First-principles data

| Crystal | Method | Pugh's ratio B/G | Longitudinal sound velocity vL [km s⁻¹] | Shear wave velocity [km s⁻¹] | Debye-averaged speed of sound [km s⁻¹] | ΘD [K] | Minimum lattice contribution to the thermal conductivity [W/(m·K)] |
|---|---|---|---|---|---|---|---|
| K2Co(SO4)2·6H2O Tutton's salt | r²SCAN+U | 2.45 | 4.39 | 2.26 | 2.53 | 344 | 1.0 |